Calculated properties

crystal; space group; system; theory; remark; result
InGaAl2Sb4; Amm2; neutral Cu interstitial, 32-atom cell, from the pure elements; HSE06 hybrid DFT; doubtful: it includes the strain energy of another functional's geometry; formation energy 1.63 eV
Rb2PtTe2; Immm, #71; (100)-oriented surface, 10.0 Å film; HISS+SOC; doubtful: it includes the strain energy of another functional's geometry; surface energy 0.76 J/m²